Simulation summary

Compound & Space group & Functional & Mean atomic volume [A^3/atom] \\
\hline
Li₅Ni₅Sn₂O₁₂ & C2, No. 5 & r²SCAN+U & 9.3 \\